Simulation summary

With DFT (PBEsol), we obtain for LiMgAsO4 in I-4 a shear modulus (Hill average) of 20.52 GPa, a Young's modulus (Hill average) of 54.53 GPa, an elastic constant C11 of 76.50 GPa, an elastic constant C12 of 38.48 GPa and an elastic constant C13 of 46.89 GPa.
With PET-OMAD-S+D3(BJ) (machine-learned potential), we obtain for monoclinic Cd6 S2 Se1 Te3 in Cm a shear modulus (Hill average) of 13.86 GPa, a Young's modulus (Hill average) of 38.18 GPa, a Poisson's ratio (Hill average) of 0.378, a longitudinal speed of sound in a polycrystal of 3.492 km/s, a transverse speed of sound in a polycrystal of 1.549 km/s and an elastic Debye temperature of 169.9 K.
Calculations on trigonal As2 Ca1 Pd2 Sm1 in P-3m1 with PET-OMat-S (machine-learned potential) yield a shear modulus (Hill average) of 26.86 GPa, a Young's modulus (Hill average) of 72.21 GPa, an elastic constant C11 of 150.5 GPa, an elastic constant C12 of 103.9 GPa, an elastic constant C13 of 44.00 GPa and an elastic constant C33 of 80.89 GPa.
Calculations on trigonal Mg2 Ni1 O3 in P-3m1 with SevenNet-l3i5 (machine-learned potential) yield a shear modulus (Hill average) of 98.05 GPa, a Young's modulus (Hill average) of 244.9 GPa, an elastic constant C11 of 299.8 GPa, an elastic constant C12 of 101.2 GPa, an elastic constant C13 of 90.73 GPa and an elastic constant C33 of 297.8 GPa.
With PET-OMat-S (machine-learned potential), we obtain for orthorhombic Pb1 Pt6 Ta1 in Cmmm (ordered Cmmm structure) a shear modulus (Hill average) of 55.50 GPa, a Young's modulus (Hill average) of 152.1 GPa, a highest zone-centre vibration of the computed cell of 162.6 cm⁻¹, an energy relative to the P4/mmm order of 55.19 meV/atom, a Poisson's ratio (Hill average) of 0.370 and a longitudinal speed of sound in a polycrystal of 3.737 km/s.
Calculations on orthorhombic Ga1 O4 Sb1 in Pnc2 with PET-OMat-S (machine-learned potential) yield a shear modulus (Hill average) of 91.63 GPa, a Young's modulus (Hill average) of 234.7 GPa, a Poisson's ratio (Hill average) of 0.281, a longitudinal speed of sound in a polycrystal of 6.854 km/s, a transverse speed of sound in a polycrystal of 3.785 km/s and an elastic Debye temperature of 563.7 K.
With PET-OMat-S (machine-learned potential), we obtain for EuMnAlIn2 in P4/mmm a shear modulus (Hill average) of 29.25 GPa, a Young's modulus (Hill average) of 75.03 GPa, an elastic constant C11 of 176.6 GPa, an elastic constant C12 of -0.97 GPa, an elastic constant C13 of 1.82 GPa and an elastic constant C33 of 159.5 GPa.
Calculations on monoclinic Ba1 N2 O8 Si1 in C2/m with SevenNet-0 (machine-learned potential) yield a shear modulus (Hill average) of 49.06 GPa, a Young's modulus (Hill average) of 122.0 GPa, a Poisson's ratio (Hill average) of 0.243, a longitudinal speed of sound in a polycrystal of 6.110 km/s, a transverse speed of sound in a polycrystal of 3.558 km/s and an elastic Debye temperature of 521.0 K.
Calculations on monoclinic C4 Hf2 Ta1 W1 in C2/m with SevenNet-0 (machine-learned potential) yield a shear modulus (Hill average) of 109.4 GPa, a Young's modulus (Hill average) of 291.5 GPa, a Poisson's ratio (Hill average) of 0.333, a longitudinal speed of sound in a polycrystal of 5.630 km/s, a transverse speed of sound in a polycrystal of 2.820 km/s and an elastic Debye temperature of 415.8 K.
Calculations on rhombohedral In1 Sc1 Se6 Zn3 in R3 with SevenNet-0 (machine-learned potential) yield a shear modulus (Hill average) of 14.44 GPa, a Young's modulus (Hill average) of 37.59 GPa, an elastic constant C11 of 56.51 GPa, an elastic constant C12 of 29.72 GPa, an elastic constant C13 of 17.09 GPa and an elastic constant C33 of 47.68 GPa.
Calculations on cubic Fe12 Mn3 Ni1 in Pm-3m with PET-OMat-S (machine-learned potential) yield a shear modulus (Hill average) of 75.95 GPa, a Young's modulus (Hill average) of 197.3 GPa, an elastic constant C11 of 225.8 GPa, an elastic constant C12 of 132.7 GPa, an elastic constant C44 of 105.4 GPa and a Poisson's ratio (Hill average) of 0.299.
Calculations on LiOsCl6 in R-3 with SevenNet-0 (machine-learned potential) yield a shear modulus (Hill average) of 7.81 GPa, a Young's modulus (Hill average) of 20.44 GPa, an elastic constant C11 of 26.02 GPa, an elastic constant C12 of 11.01 GPa, an elastic constant C13 of 12.52 GPa and an elastic constant C33 of 38.95 GPa.